First-principles data

amorphous In-Ga oxide (In:Ga = 1:5), Ga atom (bonded to 4 O; to 5 O without the defect; 3.68 Å from the defect) at an O vacancy (charge +2; the missing O was bonded to 1 In and 2 Ga; nearest metals Ga at 2.1 Å, Ga at 2.3 Å, In at 2.4 Å, Ga at 3.1 Å and Ga at 3.2 Å) by r²SCAN (remark: not checked against measurements; a learned potential made the glass; includes a lasting rearrangement of the glass; without the cell's charged background, about 0.2 eV higher per unit of positive charge; with the core hole its sign may differ) -> initial-state Ga 1s core-level binding energy shift relative to the Ga average in the defect-free film 0.37 eV, Ga 1s binding energy shift without final-state effects, relative to the same atom in the absence of the defect 0.21 eV